Computed values

GGA-PBE gives As3Ba2Be2Sb (space group Imm2, no. 44) a density of 5.44 g/cm³, an energy above competing phases of 11 meV/atom, a cohesive energy of 3.50 eV/atom and a states at Fermi level of 0.04 per eV per atom.